Computed values

Task: estimate the DFT (LDA) result for the (11-20) face of BiSb (bismuth antimonide) [R3m] (4.4 Å film) (remark: doubtful).
Answer: work function 4.56 eV